DFT results

Zn on a lattice site ($\mathrm{Zn_{Fe}}$) in alpha-iron was studied in RPBE (remark: this method missed its lab check), where its relaxation volume equals 4.3 Å^3, its slope of the defect formation energy versus biaxial strain in the (110) plane (tensile positive) equals -53 meV/% and its slope of defect formation energy vs. axial tensile strain, uniaxial stress in the [100] direction equals -14 meV/%.
Within r²SCAN, the Nb-vacancy pair ($\mathrm{Nb_{Sn}}$–$\mathrm{v_{Sn}}$) in rutile tin dioxide in No. 136 (in the lowest-energy configuration along its migration path) (remark: not checked against measurements) is found to have a relaxation volume in charge state -3 with the Fermi level at the valence band maximum of 7.7 Å^3 and a relaxation volume (charge state -3, electron reservoir at the CBM) of -18.0 Å^3.
The F-S pair ($\mathrm{F_{O}}$–$\mathrm{S_{O}}$) in m-hafnium oxide (global-minimum configuration found for each charge state) was studied in r²SCAN (remark: not checked against measurements), where its relaxation volume in charge state +1 with the Fermi level at the valence band maximum equals 2.9 Å^3, its relaxation volume (charge state +1, electron reservoir at the CBM) equals 3.8 Å^3, its linear strain dependence of the formation energy under in-plane biaxial tension on (001), defect charge +1, Fermi level pinned at the valence band edge equals -260 meV/% and its rate of change of formation energy with axial tensile strain, stress applied along [100] only, charge +1, electron chemical potential at the valence band maximum equals 11 meV/%.
Within r²SCAN, the Be-H pair ($\mathrm{Be_{Ga}}$–$\mathrm{H_{i}}$) in GaAs (gallium arsenide) (global-minimum configuration found for each charge state) is found to have a relaxation volume ΔV$_{rel}$ of the 0 charge state of -1.0 Å^3, a slope of the defect formation energy versus biaxial strain in the (001) plane (tensile positive) for charge state 0 of 5 meV/%, a minimum ∂E$_{form}$/∂ε over orientations, uniaxial tension along [110] with lateral relaxation, charge state 0 of -10 meV/% and a dE_f/dε for uniaxial stress ∥ [110] (ε > 0 in tension, q = 0, max. over orientations) of 15 meV/%.
Within r²SCAN, the Cu-vacancy pair ($\mathrm{Cu_{Zn}}$–$\mathrm{v_{Zn}}$) in zinc-blende ZnS in No. 216 (in the lowest-energy configuration along its migration path) (remark: not checked against measurements) is found to have a relaxation volume in charge state -2 with the Fermi level at the valence band maximum of -10.9 Å^3 and a relaxation volume (charge state -2, electron reservoir at the CBM) of -29.6 Å^3.
S on O's site next to Zn on Ga's site in β-Ga2O3 in C2/m (in its lowest form at each charge) was studied in HSE06 (remark: not checked against measurements), where its relaxation volume in charge state +3 with the Fermi level at the valence band maximum equals 20.1 Å^3, its relaxation volume (charge state +3, electron reservoir at the CBM) equals 42.3 Å^3, its linear strain dependence of the formation energy under in-plane biaxial tension on (001), defect charge +3, Fermi level pinned at the valence band edge equals -117 meV/% and its rate of change of formation energy with axial tensile strain, stress applied along [100] only, charge +3, electron chemical potential at the valence band maximum equals 73 meV/%.
The Al-N pair ($\mathrm{Al_{Ge}}$–$\mathrm{N_{O}}$) in hexagonal germanium dioxide (global-minimum configuration found for each charge state) was studied in r²SCAN (remark: not checked against measurements), where its relaxation volume ΔV$_{rel}$ of the 0 charge state equals 8.2 Å^3.
Within PBEsol, K at an interstitial site ($\mathrm{K_{i}}$) in cubic yttrium oxide in No. 206 (in the lowest-energy configuration along its migration path) (remark: not checked against measurements) is found to have a relaxation volume in charge state +1 with the Fermi level at the valence band maximum of 13.4 Å^3 and a relaxation volume (charge state +1, electron reservoir at the CBM) of 17.5 Å^3.